Computed values

Q: What does r2SCAN+rVV10 give for zinc blende Zn0.67Mg0.33O with In on 8.33% of the cation sites and compensating vacancies on 4.17% of the cation sites (stress-free, one quasi-random Zn26Mg16In4O48 cell)?
A: The effective coordination number (ECN) of O is 3.8 and the mean bond length around O is 1.974 Å.

Task: estimate the rev-vdW-DF2 with HSE06 band edges result for a Sn atom occupying a Zn lattice site (SnZn) in ordered Mg0.5Zn0.5Se (P-4m2, tetragonal) (ordered alloy, chemical potentials referenced to the elemental phases) (remark: not checked against measurements).
Answer: defect formation energy E^f for a mid-gap Fermi level 1.63 eV and ground-state defect charge for EF − EV = Eg/2 1 e

Q: What does PBEsol on r2SCAN geometries give for Zn diffusing by the vacancy mechanism in niobium diboride (P6/mmm, hexagonal) (substitutional on the Nb site, paired with V_Nb) (remark: not checked against measurements)?
A: The impurity–vacancy binding energy (positive if attractive) is 0.05 eV.

Q: What does LDA give for polar orthorhombic (Pca21) Hf0.75Zr0.25O2 with Si on 3.12% of the cation sites (stress-free, one quasi-random Hf23Zr8SiO64 cell, uniform polarization reversal through the tetragonal structure) (remark: not checked against measurements; the tetragonal structure is distorted)?
A: The barrier height for polarization switching is 36.5 meV per formula unit, the energy of the switched state referenced to the as-built state, dopants staying on the same sites is -1.6 meV per formula unit and the half the switched polarization along c is 51.9 μC cm⁻².

Q: What does transition-state theory on rev-vdW-DF2 give for an isolated V adatom on the bare RuAl(110) surface (remark: the same calculation in r2SCAN+rVV10 missed its lab check on barriers; a lower route may have been missed; functionals disagree on its spin)?
A: The single-path hopping rate in the most favourable direction at 25 °C is 3.9e-09 s⁻¹, the single-path hopping rate in the most favourable direction at 100 °C is 8e-05 s⁻¹, the single-path hopping rate in the most favourable direction at 250 °C is 6.6 s⁻¹ and the single-path hopping rate in the most favourable direction at 400 °C is 3500 s⁻¹.

Q: What does r2SCAN + harmonic transition-state theory give for an N vacancy near the SiO2/GaN interface, polar faces of GaN (0.7 Å into the GaN from interface 2, the N face, (000-1), of GaN against SiO2, total charge +1, reaction: among the atoms of the N vacancy + H2, a step that breaks Ga-H and Si-H and forms Ga-H and Si-H) (remark: one path at one site in one model; a more direct path may be much lower; the products have a lower arrangement; only H's modes are counted, with one too many at the saddle; no tunnelling; not checked against measurements)?
A: The KIE (kH/kD) of the reverse reaction at 125 °C is 1.1 and the KIE (kH/kD) of the reverse reaction at 400 °C is 1.0.

Q: What does r2SCAN + T-matrix and Boltzmann transport give for the Zn interstitial (Zn_i) in gallium nitride (charge state 0, orientational average) (remark: this method missed its lab check)?
A: The defect concentration for a 10% reduction in lattice thermal conductivity at room temperature is 4.2e+18 per cm³ and the defect concentration for a 50% reduction in lattice thermal conductivity at room temperature is 6.1e+19 per cm³.

Q: What does HISS give for the H–Si complex (H_i–Si_Al) in alpha-aluminum oxide (R-3c, rhombohedral) (μ_tot(q = 0) = 0 μB, μ_tot(q = -1) = 1 μB) (remark: this method missed its lab check)?
A: The acceptor level (0/-) above Ev is 7.16 eV and the acceptor level (0/-) below Ec is 2.29 eV.

Q: What does HSE06-D3(BJ)//r2SCAN+rVV10 with a ωB97M-V cluster correction give for the etch step (*O)SiF3 + H2O(g) + H2O(g) → *OH + H2O(g) + SiF3(OH)(g) (H2O breaking the last Si-O back bond, with a second H2O as the proton's relay; once the site has reacted with 2 HF) on α-cristobalite SiO2(101) slab terminated by 4.9 single Si–OH groups per nm² of surface (in-plane cell area of 1.63 nm²) (remark: not checked against measurements)?
A: The total adsorption energy of the two co-adsorbed reactants (negative for exothermic adsorption) is -1.43 eV, the overall reaction energy (isolated reactants to isolated products) is 0.21 eV, the energy of the adsorbed products relative to the separated reactants is -0.93 eV and the product desorption energy (total for both gas molecules) is 1.14 eV.

Task: estimate the harmonic transition-state theory on r2SCAN+rVV10//rev-vdW-DF2 result for the reaction Ru(Me-amd)2(CO)2* → Ru(CH3NC(CH3)NCH2)(Me-amd)(CO)2* + H* on Ru(10-15) precovered with 5.9 Si per nm² (1.69 nm² cell, Me-amd: N,N'-dimethylacetamidinate) (remark: the same calculation in rev-vdW-DF2 missed its lab check on clean surfaces' barriers; may be too fast, as any rise to the separated fragments isn't counted).
Answer: log10 γ at 300 °C, γ = reaction probability per gas-surface collision 0.0

Task: estimate the r2SCAN with HSE06 band edges result for a K atom occupying an In lattice site (KIn) in ordered In0.5Al0.5P (P-4m2, tetragonal) (dopant-favourable growth limit, (Δμ_K, Δμ_In) = (-0.84, -0.37) eV with respect to the elements) (remark: not checked against measurements).
Answer: ΔEf(q = +1) with the Fermi energy at the VBM 3.48 eV, ΔEf(q = 0) with the Fermi energy at the VBM 3.99 eV, ΔEf(q = -1) with the Fermi energy at the VBM 4.73 eV, ΔEf(q = -2) with the Fermi energy at the VBM 5.99 eV and defect formation energy E^f for a mid-gap Fermi level 3.59 eV

Task: estimate the r²SCAN result for Pd at an Zr site in a-Ru50Zr50 (arithmetic mean over sites) (remark: not checked against measurements; a learned potential made the glass; only 1 site gave a value).
Answer: energy of substitution with Pd and Zr chemical potentials taken from the bulk elements 1.06 eV

Task: estimate the HISS result for a Cu atom occupying an Y lattice site (CuY) in cubic yttria (Y site with O coordination number 6 and average bond distance 2.28 Å, supercell moment 1 μB for charge +1, 2 μB for charge 0, metastable atomic arrangement for charge 0) (remark: such values missed their lab check).
Answer: vertical luminescence energy for conduction-band electron capture, initial defect charge +1 3.65 eV and vertical excitation energy from the defect level to the CBM, initial charge state 0 6.33 eV

Task: estimate the r2SCAN+rVV10 result for a Co atom (in C5H5Co; bonded to 5 C, and to 3 Co of the surface) of the adsorbed product of the step Co(C5H5)(CO)* → Co(C5H5)* + CO* (earlier: CoCp(CO)2 dissociates at its bond to CO) on pristine cobalt (0001) substrate (surface coverage 1.19 nm⁻²) (remark: the product may have lower forms).
Answer: shortest Co–C bond length 2.16 Å, longest Co-C bond distance 2.17 Å, shortest bond length Co-Co (to the surface) 2.27 Å, longest bond length Co-Co (to the surface) 2.28 Å and vertical distance above the highest heavy atom of the adsorbate-free surface 1.7 Å

Q: What does r2SCAN ΔSCF on r2SCAN+rVV10 geometries give for a surface Pt atom (bonded to 9 Pt, and to C of the adsorbate; 0.2 Å above the adsorbate-free surface's top heavy atom) beside the adsorbed product of the step ZnEt2 → ZnEt* + Et* on bare Pt(111) (coverage 0.94 per nm²) (remark: its lab check passed, but had no case like this; the program warned about the relaxation's electronic state; the product may have lower forms)?
A: The Pt 4f7/2 BE (vs. EF, one-point calibration to experiment) is 71.50 eV, the ΔBE(Pt 4f7/2) vs. the substrate peak is 0.44 eV, the ΔBE_initial(Pt 4f7/2) vs. substrate peak is -0.03 eV and the screening component of the substrate-referenced platinum 4f7/2 binding-energy shift is 0.47 eV.

Task: estimate the TASK result for interstitial O near the interface of Al2O3 on GaN(0001) (0.0 Å into the GaN from interface 2, the N face, (000-1), of GaN against Al2O3, bonded to 3 Ga at charge +2, bonded to 3 Al at charge -2) (remark: one site in one model; a metastable level in HSE06; not converged with the cell's size; its depth differs with its charge; the same calculation in HSE06 missed its lab check).
Answer: thermodynamic charge transition level ε(-1/-2) referenced to the GaN valence band maximum 0.33 eV